{"formula": "AcBC2N2", "sg": "R-3m", "xc": "PBEsol, harmonic", "lowest Γ-point optical phonon frequency (PBEsol, negative if imaginary) [cm-1]": 103, "PBEsol maximum zone-center phonon frequency without the nonanalytic term [cm-1]": 1889, "minimum phonon wavenumber over wave vectors that double the unit cell (DFT-PBEsol, negative when imaginary) [cm-1]": -91, "GGA-PBEsol frequency of the leading phonon instability (negative, 0 if absent) [cm-1]": -91, "highest phonon frequency calculated with PBEsol [cm-1]": 1964}